Computed values

## the Σ11 (554)/(-1-18)[1-10] asymmetric tilt grain boundary in bcc Ta
r²SCAN results
nearest-neighbour Ta–Ta spacing (minimum): 2.55 Å

## the aqueous oxidation of the Si-Si bond of Si(SiH3)2(OH)-SiH3 (a cluster model of silicon) by HOCl, 3 further explicit waters, etchant at 1 mol/L, an alternative to the lowest path found, multistep oxidation
LC-ωPBE-D3(BJ)/SMD//B3LYP-D4 results
remark: this method missed its lab check
Gibbs energy of activation at 25 °C taken as the largest increase from the reactants or any preceding minimum: 94.9 kJ mol⁻¹

## gaseous Si(OMe)2(OEt), name: ethoxodimethoxosilicon
ωB97X-D3(BJ) results
Hirshfeld charge on Si: 0.40 e
partial charge on each coordinated methoxy group in the Hirshfeld scheme: -0.13 e
q<sub>Hirshfeld</sub>(OEt): -0.13 e
spin population (Hirshfeld) of the silicon atom: 0.70
Hirshfeld spin population of each OMe group: 0.1
Hirshfeld spin population on the ethoxy ligand: 0.10

## random bcc W<sub>0.667</sub>Ti<sub>0.333</sub> at a shear displacement of b/2 on the (110) plane (b = 1/2[1-11]), segregation-free
r²SCAN results
remark: this method probably overstates the magnetism; rough
dilation normal to the fault plane: 0.17 Å